the reaction SiH2Cl2* → SiH2Cl* + Cl* on Si-terminated Mo3Si(110) precovered with 14.8 F per nm², 1.35 nm² cell
functional: harmonic transition-state theory on r2SCAN+rVV10//rev-vdW-DF2
remark: the same calculation in rev-vdW-DF2 missed its lab check on clean surfaces' barriers; the layer has a lower arrangement that the search missed; the surface itself rearranges; counts from the reactant's rearranged layer; the top may be too high, as its layer is in a higher form than the reactant's; may include a further rebuilding of the surface
log10 γ (reaction probability per gas-phase collision with the surface, no blocking by the layer, 300 °C): -20.9